Simulation summary

the transition state of the gas-phase protolysis WCl6 + CH3CH2OH → W(CH3CH2O)Cl5 + HCl (singlet path) was studied in ωB97X-V, where its H-Cl distance (forming bond) equals 1.53 Å and its H-Cl Mayer bond order (forming bond) equals 0.54.